Simulation summary

Formula, Symmetry, System, Method, Calculated band gap [eV], measured
hexagonal As3Ca2Cu3Li2, P6_3/mmc, -, HSE06, 0.12, -
monoclinic PbS2O7 (lead pyrosulfate), C2/c, -, PBE, 4.32, -
Na2FeBr4, Cmmm, -, r2SCAN+rVV10, 0.94, -
cubic Br2Hg3Te2, I2_13, -, HSE06, 2.72, band gap 2.7 eV (cubic)
orthorhombic B2ReW, Amm2, no spin, r²SCAN, 0.00, -
orthorhombic As2CoFeNa, Pmmn, -, r²SCAN, 0.00, -
hexagonal CuNaTe, P6_3/mmc, -, HSE06, 1.69, -
monoclinic CeOsZn11, C2/m, -, PBE, 0.00, -
monoclinic Ca3LiO5V, C2, -, r2SCAN+U, 1.47, -
orthorhombic B3Co2Ni, Cmcm, -, r²SCAN, 0.00, -
tetragonal Au4In4Na, I4/m, -, r²SCAN, 0.00, -
Na2Sr2AsCl3, R-3m, -, HSE06, 1.55, -